Calculated properties

Calculations on Cr on Ti's site in rutile TiO2 [P42/mnm] (net spin 2 μB at charge 0 and 3 μB at charge -1) with HISS (remark: depends on the cell's size; such values missed their lab check) yield an emission width at 0 K (electron capture at charge 0) of 0.63 eV. Calculations on a vacancy of O in α-quartz GeO2 [P3121] (net spin 1 μB at charge +1 and 0 μB at charge 0, in a metastable form at charge +1) with HISS (remark: one charge is never the lowest (negative U); such values missed their lab check) yield an emission width at 0 K (electron capture at charge +1) of 0.63 eV. With HSE, we obtain for a nearest-neighbor Va_Ga–S_O pair in β-gallia (on the Ga site with 4 O neighbours at a mean 1.84 Å and the O site with 3 Ga neighbours at a mean 1.87 Å, net spin 1 μB at charge +2 and 0 μB at charge +1, in a metastable form at charge +1) (remark: it has rearranged away from the named sites; one charge is never the lowest (negative U); the same atoms are lower as another defect; the host also self-traps holes; such values missed their lab check) an emission width at 0 K (hole capture at charge +1) of 0.53 eV. Calculations on Sb on Hf's site in HfZrO4 [Pc] (net spin 0 μB at charge +1 and 1 μB at charge 0) with HSE (remark: one charge is never the lowest (negative U); the host also self-traps holes; such values missed their lab check) yield an emission width at 0 K (hole capture at charge 0) of 0.56 eV. Calculations on a Sr_Al center in wurtzite aluminium nitride (net spin 3 μB at charge +2 and 2 μB at charge +1, in a metastable form at charge +1) with r²SCAN (remark: the spin is unsure; one charge would lose its carrier to a band; such values missed their lab check) yield an emission width at 0 K (electron capture at charge +2) of 0.37 eV. With HISS, we obtain for a nearest-neighbor Zn_Ga–Li_Ga pair in wurtzite gallium(III) nitride (net spin 1 μB at charge -2 and 0 μB at charge -3) (remark: the pair isn't bound at some charges; such values missed their lab check) an emission width at 0 K (electron capture at charge -2) of 0.48 eV and an emission width at 0 K (hole capture at charge -3) of 0.44 eV. With HSE, we obtain for Mg on Hf's site next to interstitial H in monoclinic HfO2 [P21/c] (net spin 1 μB at charge -2 and 0 μB at charge -3, in a metastable form at charge -2) (remark: one charge is never the lowest (negative U); the pair isn't bound at some charges; one vibration describes it poorly; the host also self-traps holes; such values missed their lab check) an emission width at 0 K (hole capture at charge -3) of 0.49 eV. Calculations on a Mn_In center in bixbyite indium sesquioxide [Ia3̄] (on the In site with 6 O neighbours at a mean 2.18 Å, net spin 3 μB at charge +1 and 4 μB at charge 0, in a metastable form at charge 0) with DD-r2SCAN (remark: the host also self-traps holes; such values missed their lab check) yield an emission width at 0 K (hole capture at charge 0) of 0.49 eV. Calculations on a C_B center in hexagonal boron nitride (net spin 1 μB at charge 0 and 0 μB at charge -1) with HISS (remark: such values missed their lab check) yield an emission width at 0 K (hole capture at charge -1) of 0.70 eV. With HSE, we obtain for a Tc_Si center in beta-trisilicon tetranitride (net spin 3 μB at charge -4 and 2 μB at charge -5) (remark: one charge is never the lowest (negative U); an unsure charge correction; such values missed their lab check) an emission width at 0 K (hole capture at charge -5) of 0.49 eV. Calculations on a Va_Sc center in cubic scandium(III) oxide (on the Sc site with 6 O neighbours at a mean 2.12 Å, net spin 1 μB at charge +2 and 0 μB at charge +1) with HSE (remark: the same atoms are lower as another defect; the spin is unsure; may be a broken-symmetry spin state; such values missed their lab check) yield an emission width at 0 K (electron capture at charge +2) of 0.61 eV. Calculations on a nearest-neighbor Fᵢ–Li_Zn pair in monoclinic indium gallium zinc oxide [P2/m] (with its cations ordered, net spin 2 μB at charge 0 and 1 μB at charge -1) with HISS (remark: the same atoms are lower as another defect; such values missed their lab check) yield an emission width at 0 K (electron capture at charge 0) of 0.60 eV. Calculations on a B_Be center in bromellite (beryllia) (net spin 1 μB at charge -2 and 0 μB at charge -3, in a metastable form at charge -3) with DD-r2SCAN (remark: it has rearranged away from the named sites; one charge is never the lowest (negative U); such values missed their lab check) yield an emission width at 0 K (hole capture at charge -3) of 0.75 eV. Calculations on a Cu_Hf center in tetragonal hafnium orthosilicate [I4₁/amd] (net spin 2 μB at charge -1 and 1 μB at charge -2) with r²SCAN (remark: such values missed their lab check) yield an emission width at 0 K (electron capture at charge -1) of 0.53 eV. With DD-r2SCAN, we obtain for Bi on the Al site in α-Al2O3 [R-3c, No. 167] (net spin 0 μB at charge 0 and 1 μB at charge -1) (remark: such values missed their lab check) an emission width at 0 K (hole capture at charge -1) of 0.63 eV. With DD-r2SCAN, we obtain for a vacancy of Al in zinc-blende AlAs [F-43m] (net spin 2 μB at charge -1 and 1 μB at charge -2) (remark: the spin is unsure; such values missed their lab check) an emission width at 0 K (hole capture at charge -2) of 0.15 eV. With DD-r2SCAN, we obtain for a C_La center in hexagonal lanthanum(III) oxide [P3̄m1] (net spin 1 μB at charge -4 and 0 μB at charge -5) (remark: the same atoms are lower as another defect; an unsure charge correction; the host also self-traps holes; such values missed their lab check) an emission width at 0 K (hole capture at charge -5) of 0.43 eV. With HSE, we obtain for a N_C center in cubic diamond (carbon) (net spin 1 μB at charge 0 and 0 μB at charge -1) (remark: such values missed their lab check) an emission width at 0 K (hole capture at charge -1) of 0.38 eV. With DD-r2SCAN, we obtain for a C_N center in orthorhombic disilicon dinitride oxide [Cmc2₁] (net spin 1 μB at charge 0 and 0 μB at charge -1) (remark: such values missed their lab check) an emission width at 0 K (electron capture at charge 0) of 0.68 eV and an emission width at 0 K (hole capture at charge -1) of 0.69 eV. Calculations on a nearest-neighbor P_Si–Mg_Si pair in α-quartz silicon dioxide (net spin 1 μB at charge 0 and 0 μB at charge -1) with HISS (remark: such values missed their lab check) yield an emission width at 0 K (electron capture at charge 0) of 0.72 eV. With HSE, we obtain for a nearest-neighbor Cᵢ–Mg_Si pair in 4H-carborundum (on the quasi-cubic site of Si, net spin 1 μB at charge +1 and 0 μB at charge 0, in a metastable form at charge 0) (remark: it has rearranged away from the named sites; such values missed their lab check) an emission width at 0 K (electron capture at charge +1) of 0.41 eV. With r²SCAN, we obtain for a Cu_Zn center in cubic zinc telluride [F4̄3m] (net spin 1 μB at charge 0 and 0 μB at charge -1) (remark: depends on the cell's size; such values missed their lab check) an emission width at 0 K (electron capture at charge 0) of 0.08 eV and an emission width at 0 K (hole capture at charge -1) of 0.08 eV. With DD-r2SCAN, we obtain for a Hᵢ center in cubic yttrium(III) oxide [Ia3̄] (net spin 1 μB at charge 0 and 0 μB at charge -1, in a metastable form at charge 0) (remark: one charge is never the lowest (negative U); the host also self-traps holes; such values missed their lab check) an emission width at 0 K (hole capture at charge -1) of 0.53 eV. Calculations on Ga on As's site next to a vacancy of As in zinc-blende GaAs [F-43m] (net spin 0 μB at charge +1 and 1 μB at charge 0, in a metastable form at charge 0) with HISS (remark: such values missed their lab check) yield an emission width at 0 K (electron capture at charge +1) of 0.19 eV and an emission width at 0 K (hole capture at charge 0) of 0.12 eV. With HSE, we obtain for a Tc_Zr center in m-zirconium oxide (net spin 1 μB at charge +2 and 2 μB at charge +1) (remark: such values missed their lab check) an emission width at 0 K (electron capture at charge +2) of 0.54 eV. With r²SCAN, we obtain for a Ni_Zn center in zinc-blende ZnS [F4̄3m] (net spin 2 μB at charge 0 and 1 μB at charge -1) (remark: such values missed their lab check) an emission width at 0 K (electron capture at charge 0) of 0.19 eV and an emission width at 0 K (hole capture at charge -1) of 0.19 eV. With HISS, we obtain for Cu on Sn's site in rutile SnO2 [P42/mnm] (net spin 4 μB at charge +1 and 3 μB at charge 0, in a metastable form at charge 0) (remark: the spin is unsure; such values missed their lab check) an emission width at 0 K (electron capture at charge +1) of 0.47 eV.